First-principles data

Formula, Space group, Case, Theory, Remark, Result
ordered ZnTe₀.₁₂₅Se₀.₈₇₅, F4̄3m, -, r2SCAN with HSE06 band edges, -, p-type doping limit above the VBM -0.32 eV; n-type Fermi-level limit below the conduction band edge -0.20 eV
Ti₂AlC MAX phase, -, As as a dilute alloying solute, r²SCAN, it replaces Al; with a chemical potential of -0.83 eV for the replaced atom, solution enthalpy referenced to the pure solute element -1.76 eV
ZrI2, P21/m, -, r2SCAN+rVV10, -, calculated monolayer energy gap 0.53 eV; calculated lowest single-layer direct bandgap 0.63 eV; calculated single-layer band gap including spin-orbit interaction 0.53 eV
GdFeO3-type BaZrS₃(010) slab, -, "BaS termination above S, from the bulk band edges", r2SCAN+rVV10, -, electron affinity (EA) 2.95 eV
lanthanum platinum oxide (LaPtO₃), Pbcm, "(110) surface, 2 O termination above La", r²SCAN, -, calculated surface electronic gap 0.00 eV
Sc₂GeSe₄, Fd3̄m, "Ga dopant on a Ge site (GaGe), at the chemical potential limit most favorable to the defect", r2SCAN+rVV10 with HSE06 band edges, -, ΔE_f(q = +1) with the Fermi energy at the VBM -0.38 eV
CaSn₀.₈₇₅Zr₀.₁₂₅O₃, Pnma, randomly mixed alloy, r²SCAN, -, mean first-shell distance R for Sn–O pairs 2.07 Å; mean first-shell distance R for Zr–O pairs 2.09 Å
RuP3O9, P-1, "(01-1) surface, ending in O over P, from the bulk band edges", HSE, -, ionization energy 8.70 eV